Task: estimate the r²SCAN with HSE06 band edges result for an O self-interstitial in 3R-AgGaO2.
Answer: no. of unpaired e⁻ (charge +1) 1, no. of unpaired e⁻ (charge 0) 2 and no. of unpaired e⁻ (charge -1) 1

Q: What does HSE06 give for Al on the Zn site paired with N on the O site in monoclinic InGaZnO4 (space group P2/m, No. 10) (atomically ordered alloy)?
A: The total magnetic moment in charge state +1 is 1 μ_B and the total magnetic moment in charge state 0 is 0 μ_B.

Task: estimate the r²SCAN result for the (001) surface of tetragonal BaNd2PtO5 (space group P4/mbm, No. 127) (half a layer of O termination above BaPt, from the bulk band edges) (remark: 4f levels left out).
Answer: valence band maximum below the vacuum level 4.61 eV

Task: estimate the r²SCAN with HSE06 band edges result for F on the S site in monoclinic Sr2Bi2O2S3 (space group C2/m, No. 12) (site multiplicity 4, Wyckoff letter i, coordinates 0.37, 0, 0.29) (remark: further charges may be stable).
Answer: luminescence band width at room temperature for capture of a hole by the defect with charge -1 0.46 eV